Task: estimate the HSE06 on r²SCAN geometries result for an O atom (bonded to 1 Ga and 2 Zn; 3.24 Å from the defect) at an O vacancy holding one H (charge -1; as H on metal; the missing O was bonded to 1 In, 2 Ga and 1 Zn; nearest metals Zn at 1.6 Å, In at 2.0 Å, Ga at 2.3 Å, In at 3.2 Å and Ga at 3.4 Å) in a-InGaZnO4 (low density, 5.24 g/cc) (remark: such values missed their lab check; a learned potential made the glass; it may ionize in a larger cell; metals trap two of the electrons, and in HSE06 such forms are almost never as stable as charge +1).
Answer: ¹⁷O quadrupolar coupling constant C_Q 4.02 MHz